DFT results

Pd₅Ag in #65, (010) face, 11.7-Å-thick slab | rev-vdW-DF2 | theoretical band gap E_g 0.00 eV
AgSnCrSe₃ in #63, (010) face, 7.2-Å-thick slab | PBEsol | E_vac − E_F 4.67 eV
NbWTi₄Si₂C₈ in #6 | PBEsol (remark: doubtful: the cell and its end members may not have kept one structure) | excess enthalpy over a mechanical mixture of Pm WTi₂SiC₄ and Pm NbTi₂SiC₄ 23.21 meV/atom
ordered Cs₀.₅Li₀.₅I in #129, (001) face, 10.5-Å-thick slab | HSE06 | EA 1.38 eV
Ti₂N₂O in #36, (010) face, 12.0-Å-thick slab | LDA (remark: doubtful: it includes the strain energy of another functional's geometry) | specific surface energy 1.56 J/m2
Pt₄Ag, film, in (101) orientation,, ~10 Å thick ({531} of the parent cubic lattice), outermost Pt replaced by Ni | HISS (remark: doubtful) | E_vac − E_F 4.51 eV
Pb₆SnS₇ in #148, point defect Bi_S (next to 6 Pb), 1 in every 28 substituted | SG4 | theoretical HOMO-LUMO gap 0.000 eV
ordered K₀.₇₅Na₀.₂₅HS in #1 | HSE06 | median energy of optical transitions 8.976 eV
rock-salt SnSe, (001) face, 14.9-Å-thick slab | LDA (remark: doubtful: it includes the strain energy of another functional's geometry) | specific surface energy 0.33 J/m2
TiVO4 in P21/m, (010) surface, 7.3 Å film | MACE-MPA-0+D3(BJ) (machine-learned potential) | specific surface energy 0.57 J/m2
Ba2CoN2 in I4/mmm, (001) surface, 19.0 Å film | LDA | theoretical band gap E_g 0.00 eV
V₅Ir in #65, (010) face, 12.5-Å-thick slab | HSE06 | E_vac − E_F 4.86 eV
IrBiO₄ in #14, (001) face, 7.3-Å-thick slab | r²SCAN+D3(BJ) | near-Fermi-level density of states (DOS, window half-width ≈ 0.2 eV) 0.588 states/eV per atom
Ti₃Zn₂N in #213, (001) face, 6.8-Å-thick slab | LDA | near-Fermi-level density of states (DOS, window half-width ≈ 0.2 eV) 1.033 states/eV per atom
BaBi5 in Immm, (100) surface, 10.1 Å film | HSE06 | E_vac − E_F 3.55 eV
Pd₄Te in #114 | LDA | near-Fermi-level density of states (DOS, window half-width ≈ 0.2 eV) 0.421 states/eV per atom
TaSn₂ in #180, (112̄0) face, 6.2-Å-thick slab | r2SCAN | E_vac − E_F 4.20 eV
CsKTaBr₄I₂ in #119 | r2SCAN | near-Fermi-level density of states (DOS, window half-width ≈ 0.4 eV) 0.737 states/eV per atom
Ti₂C in #189 | MACE-MPA-0 (machine-learned potential) | cell volume per atom 11.4 A^3/atom
CdCoC₂O₆ in #148, point defect Cl_O, 1 in every 24 substituted | HSE06 | theoretical HOMO-LUMO gap 1.708 eV | cell spin magnetic moment 11 μ_B | largest local magnetic moment (spin contribution) 2.741 μ_B
Nb5AlSn2 in I4/mcm | HSE06 | theoretical band gap E_g 0.00 eV
Hf₂Ga₂Al in #43 | mBEEF | near-Fermi-level density of states (DOS, window half-width ≈ 0.2 eV) 0.498 states/eV per atom
NbTe₂ in #187, ultrathin sheet, 1L | r2SCAN (remark: doubtful: it includes the strain energy of another functional's geometry) | formation energy per atom -0.50 eV/atom
Ta₃Fe₃Co₅Sn in #8 | PET-OMat-S (machine-learned potential) | formation energy per atom -0.16 eV/atom